| Crystal | Symmetry | Case | Theory | True compressive stress (at 0.8% compressive strain) [GPa] | True compressive stress (at 2% compressive strain) [GPa] | True compressive stress (at 4% compressive strain) [GPa] | True compressive stress (at 6% compressive strain) [GPa] | True compressive stress (at 8% compressive strain) [GPa] | True compressive stress (at 10% compressive strain) [GPa] |
|---|---|---|---|---|---|---|---|---|---|
| RuSi | Pm-3m | in compression along [100], other stresses relaxed | RPBE | 3.49 | 9.10 | 19.5 | 31.5 | 44.6 | 58.5 |